Formula; System; Theory; Remark; Binding energy E_b of the ruthenium 3d5/2 level with respect to the Fermi energy after calibration to one experimental line [eV]; ΔBE(Ru 3d5/2) vs. the substrate peak [eV]
clean Ru(0001); "surface Ru atom (bonded to 9 Ru, and to Cl of the adsorbate; level with the adsorbate-free surface's top heavy atom; one of 8 alike) beside reacted MoOCl4 (split into ClMoO (on Ru) and 3 × Cl (on Ru)), θ = 0.99 nm⁻²"; PBEsol ΔSCF on r²SCAN+rVV10 geometries; "its lab check passed, but had no case like this; other products may be lower"; 279.73; -0.27